trigonal GaGe2Si2As (P3m1)
functional: an optimally tuned hybrid (PBE-based)
tuned share of exact exchange at short range: 24.9 %
spread of the Wannier function that it's tuned on: 4.11 Å²

rhombohedral ZnGaAsS (R3m)
functional: an optimally tuned hybrid (PBE-based)
tuned share of exact exchange at short range: 27.4 %
spread of the Wannier function that it's tuned on: 3.23 Å²

monoclinic Cs2HgSiTe4 (C2)
functional: an optimally tuned hybrid (PBE-based)
tuned share of exact exchange at short range: 33.0 %
spread of the Wannier function that it's tuned on: 7.66 Å²

HfGe4S6 (P-1)
functional: an optimally tuned hybrid (PBE-based)
tuned share of exact exchange at short range: 24.1 %
spread of the Wannier function that it's tuned on: 3.89 Å²

chalcopyrite CdGeP2
functional: an optimally tuned hybrid (PBE-based)
tuned share of exact exchange at short range: 19.3 %
spread of the Wannier function that it's tuned on: 4.08 Å²

cubic MgTe (F-43m)
functional: an optimally tuned hybrid (PBE-based)
tuned share of exact exchange at short range: 41.8 %
spread of the Wannier function that it's tuned on: 2.85 Å²

tetragonal Ag2BeGeSe4 (I-4)
functional: an optimally tuned hybrid (PBE-based)
tuned share of exact exchange at short range: 30.8 %
spread of the Wannier function that it's tuned on: 2.42 Å²

Sr2Br3F13 (P-1)
functional: an optimally tuned hybrid (PBE-based)
tuned share of exact exchange at short range: 60.2 %
spread of the Wannier function that it's tuned on: 2.53 Å²

tetragonal ScTaO4 (P-421m)
functional: an optimally tuned hybrid (PBE-based)
tuned share of exact exchange at short range: 25.8 %
spread of the Wannier function that it's tuned on: 1.13 Å²

hexagonal Zn3BeAl8O16 (P63mc)
functional: an optimally tuned hybrid (PBE-based)
tuned share of exact exchange at short range: 35.3 %
spread of the Wannier function that it's tuned on: 0.84 Å²

xenotime YPO4
functional: an optimally tuned hybrid (PBE-based)
tuned share of exact exchange at short range: 33.8 %
spread of the Wannier function that it's tuned on: 1.73 Å²

triclinic NaW2SbO8 (P1)
functional: an optimally tuned hybrid (PBE-based)
tuned share of exact exchange at short range: 23.2 %
spread of the Wannier function that it's tuned on: 1.11 Å²

orthorhombic MoO3 (Amm2)
functional: an optimally tuned hybrid (PBE-based)
tuned share of exact exchange at short range: 18.5 %
spread of the Wannier function that it's tuned on: 1.17 Å²

MgZnSi2P4 (Pc)
functional: an optimally tuned hybrid (PBE-based)
tuned share of exact exchange at short range: 26.3 %
spread of the Wannier function that it's tuned on: 2.94 Å²

monoclinic ordered Mg0.25Cd0.25Zn0.5P (P21)
functional: an optimally tuned hybrid (PBE-based)
tuned share of exact exchange at short range: 21.3 %
spread of the Wannier function that it's tuned on: 3.78 Å²

hexagonal BeMoN2 (P63mc)
functional: an optimally tuned hybrid (PBE-based)
tuned share of exact exchange at short range: 8.1 %
spread of the Wannier function that it's tuned on: 3.19 Å²

hexagonal WSe2 (P63mc)
functional: an optimally tuned hybrid (PBE-based)
tuned share of exact exchange at short range: 10.1 %
spread of the Wannier function that it's tuned on: 4.41 Å²

NH4In4IBr4 (P-4)
functional: an optimally tuned hybrid (PBE-based)
tuned share of exact exchange at short range: 41.0 %
spread of the Wannier function that it's tuned on: 2.53 Å²

GaAlSi2As2 (P3m1)
functional: an optimally tuned hybrid (PBE-based)
tuned share of exact exchange at short range: 26.3 %
spread of the Wannier function that it's tuned on: 3.59 Å²

rhombohedral NaSbSe2 (R-3m)
functional: an optimally tuned hybrid (PBE-based)
tuned share of exact exchange at short range: 22.9 %
spread of the Wannier function that it's tuned on: 3.77 Å²

tetragonal ZnIn2GeN4 (I-4)
functional: an optimally tuned hybrid (PBE-based)
tuned share of exact exchange at short range: 18.9 %
spread of the Wannier function that it's tuned on: 2.08 Å²